DFT results

Compound & Symmetry & Method & Remark & Atomic volume [Å³/atom] \\
\hline
AgFe2SbTe4 & Ama2 & r²SCAN & not the ground state & 32.3 \\